Calculated properties

Calculations on Fe_Ga-Li_Ga in wurtzite GaN (charge +1, spin 3, about Cs symmetry, nucleus: Ga with 4 N at 1.93 to 1.96 Å, 3.2 Å from the atom with the most spin, mean of 2 alike, the lower in isotropic coupling's size of 2 such) with PBEsol on HSE06 geometries (remark: may be spin-contaminated; not a gapped ground state in this method; the isotropic part lacks core polarization) yield an isotropic ⁶⁹Ga hyperfine coupling a of -3.85 MHz and an axial ⁶⁹Ga hyperfine coupling b (A∥ = a + 2b) of 1.09 MHz.
With HSE06, we obtain for Ir on Ga's site in beta-Ga2O3 (space group C2/m) (charge +2, spin 1, on the Ga site with 6 O at a mean 2.00 Å, about Cs symmetry, nucleus: Ga with 4 O at 1.81 to 1.94 Å, 3.39 Å from the atom with the most spin) (remark: the isotropic part lacks core polarization) an isotropic ⁶⁹Ga hyperfine coupling a of 5.74 MHz and an axial ⁶⁹Ga hyperfine coupling b (A∥ = a + 2b) of 1.93 MHz.
With DD-PBE0 on HSE06 geometries, we obtain for Cr_Ga in zinc blende GaP (space group No. 216) (charge 0, spin 3/2, about C3v symmetry, nucleus: Ga with 4 P at 2.35 to 2.36 Å, 3.81 Å from the atom with the most spin, mean of 3 alike) (remark: the isotropic part lacks core polarization) an isotropic ⁶⁹Ga hyperfine coupling a of 13.5 MHz and an axial ⁶⁹Ga hyperfine coupling b (A∥ = a + 2b) of 0.24 MHz.
Calculations on Ga on As's site next to a vacancy of As in zinc-blende GaAs (space group F-43m) (charge +2, spin 1/2, about Cs symmetry, nucleus: Ga with 4 Ga at 2.35 to 2.46 Å, part of the defect and with the most spin) with DD-PBE0 on HSE06 geometries (remark: probably depends on the cell's size; the isotropic part lacks core polarization) yield an isotropic ⁶⁹Ga hyperfine coupling a of -64.1 MHz and an axial ⁶⁹Ga hyperfine coupling b (A∥ = a + 2b) of 68.0 MHz.